{"compound": "Na5Cr2Nb3O10", "space_group": "P-6m2", "method": "r2SCAN", "density [g/cm³]": 5.08, "energy above competing phases [meV/atom]": 45, "cohesive energy [eV/atom]": 5.35}
{"compound": "K2NaIF2", "space_group": "P21/m", "method": "HSE06", "theoretical band gap [eV]": 4.54}
{"compound": "Ba2FeTcO6", "space_group": "P4/mmm", "method": "r2SCAN+U", "energy of formation [eV/atom]": -2.41}
{"compound": "Cs2NaLaAs2", "space_group": "P42/nmc", "method": "r2SCAN", "net moment [μB/atom]": 0.00}